zirconium(IV) oxide in Pca21, no. 29, Au_i center / r²SCAN (remark: the guest may have taken a host atom's site; this charge state isn't settled) / Q_Bader(Au), q = -2 -0.68 e